Calculated properties

[PBEsol] Ag2 Cd1 Ge1 S2 Te2 [#5]: Hill-averaged shear modulus GH = 15.20 GPa, VRH-averaged elastic modulus E = 41.40 GPa, largest normal-mode wavenumber at the simulation cell's Brillouin-zone center = 343.3 cm-1, Poisson's ratio (Voigt–Reuss–Hill average) = 0.362, longitudinal sound velocity vl (polycrystalline) = 3.507 km/s, polycrystalline shear wave velocity = 1.633 km/s
[SevenNet-0 (machine-learned potential)] As2 Ga2 Nb1 Ti1 [#99]: Hill-averaged shear modulus GH = 45.91 GPa, VRH-averaged elastic modulus E = 123.5 GPa, C11 = 180.7 GPa, C12 = 128.8 GPa, C13 = 89.00 GPa, C33 = 220.0 GPa